Calculated properties

At the vdW-DF-cx level, a two-dimensional (2D) nanosheet of BAs in P6₃/mmc (4 layers) (remark: doubtful) shows a cleaving energy of 0.4 J/m².

At the PBEsol level, a neutral Pt-on-Si antisite in TiPtSi in Pnma (24-atom cell, from the pure elements) shows a formation enthalpy of 2.1 eV.